Simulation summary

compound & symmetry & functional & number of electrons in occupied 3d states per Cr atom & centre of gravity of the occupied Cr 3d states with respect to the Fermi energy [eV] & number of electrons in occupied 3d states per Mn atom & centre of gravity of the occupied Mn 3d states with respect to the Fermi energy [eV] & number of electrons in occupied 3d states per Zn atom & centre of gravity of the occupied Zn 3d states with respect to the Fermi energy [eV] \\
\hline
monoclinic Cr2Mn4Zn3C3 & C2/c & r2SCAN & 5.2 & -2.47 & 5.7 & -2.75 & 10 & -7.36 \\